Simulation summary

Compound	Space group	Theory	Result
VCo2Pt8	C2/m	r²SCAN	V 3d PDOS at EF (states/eV/V atom) 1.53; Co 3d PDOS at EF (states/eV/Co atom) 1.05; Pt 5d PDOS at EF (states/eV/Pt atom) 0.68
FeCrSe4	C2/m	r2SCAN+rVV10	Fe 3d PDOS at EF (states/eV/Fe atom) 0.61; Cr 3d PDOS at EF (states/eV/Cr atom) 0.17; Se 4p PDOS at EF (states/eV/Se atom) 0.31
Rb2TlFeF6	P21/c	r2SCAN+U	mean Fe spin magnetic moment including the spin polarization it induces 5 Bohr magnetons
CrTi2S4	C2/m	r²SCAN	Cr 3d PDOS at EF (states/eV/Cr atom) 0.32; Ti 3d PDOS at EF (states/eV/Ti atom) 0.74; S 3p PDOS at EF (states/eV/S atom) 0.066